| Compound | Space group | Case | Method | Remark | Result |
|---|---|---|---|---|---|
| OsAl intermetallic | Pm-3m | Cd diffusion by exchange with a vacancy, on the Al sublattice, in a pair with one Al vacancy | r²SCAN | in the lowest pair an atom of Os has filled the Al vacancy and left its own site empty | cadmium Bader net charge in the minimum-energy state 0.23 e; m_Cd, lowest-energy state 0 μ_B; relaxation volume in the lowest-energy state 4.3 Å³; shortest Cd-Os distance in the lowest-energy state 2.64 Å; shortest Cd-Al distance in the lowest-energy state 2.86 Å |
| RuAl | Pm-3m | Cd on Al's site | r²SCAN | - | partial charge on cadmium from Bader analysis 0.19 e; μ(Cd) 0 μ_B; Ω_rel 6.3 Å³; shortest Cd-Ru interatomic distance 2.65 Å; shortest Cd-Al interatomic distance 2.99 Å |